Calculated properties

formula; symmetry; case; functional; remark; result
In2GaAsBi2; #8; in the In2GaAsSb2 lattice; r²SCAN; -; calculated band gap 0.0 eV
IrSm6O12; #148; -; mBEEF; doubtful; largest spin moment on one atom 4.978 μB
CaSiSeO6; #149; -; GGA-PBEsol; -; calculated smallest direct gap 3.374 eV
CaCu2Al; R-3m; -; HSE; -; calculated band gap 0.0 eV
Al2GaAs2Sb; #119; -; PET-OMat-S (machine-learned potential); -; "shear modulus (Hill average) 33.54 GPa; Young's modulus (Hill average) 84.12 GPa; elastic constant C11 108.1 GPa; elastic constant C12 21.48 GPa; elastic constant C13 41.58 GPa; elastic constant C33 87.48 GPa"
ZrHf2S3Se3; #156; under 2 GPa; r2SCAN+D3(BJ); -; calculated band gap 0.5 eV
Zn4As2IBr; #82; (100) plane strained biaxially by -0.8%; r²SCAN; -; "lattice constant c 11.80 Å; density 4.939 g/cm³; mean distance to the nearest neighbour 2.472 Å; shortest distance from I to its first shell of neighbours 2.834 Å; longest distance from I to its first shell of neighbours 2.838 Å; strain normal to the (100) plane 0.965 %"
AuSrP; #187; -; GGA-PBEsol; -; "elastic constant C33 89.14 GPa; elastic constant C44 34.26 GPa; Poisson's ratio (Hill average) 0.267; longitudinal speed of sound in a polycrystal 4.027 km/s; transverse speed of sound in a polycrystal 2.271 km/s; elastic Debye temperature 266.5 K"
Sc2TaNbGe2; P-4m2; -; r²SCAN; -; "lattice constant a 3.918 Å; lattice constant c 7.403 Å; density 7.440 g/cm³; mean distance to the nearest neighbour 2.795 Å"
Ga5PAs3Sb; #160; -; r²SCAN; doubtful: the gap is so narrow that the bands may be crossed or inverted; calculated band gap 0.1 eV
Ti2ZrZn3N6; #157; -; r²SCAN; -; formation energy -1.0 eV per atom
Pt10CuNi; Imm2; -; r²SCAN; -; magnetic moment 0.4 μB per atom